According to r2SCAN+rVV10, a 2D sheet of S<sub>3</sub>SeSnW (in the WReSeS<sub>3</sub> lattice) (remark: doubtful) has a workfunction of 5.6 eV.
According to hybrid DFT (HSE06), aluminium monotelluride (Fm-3m) (in the InTe lattice) has a computed band gap of 0.0 eV.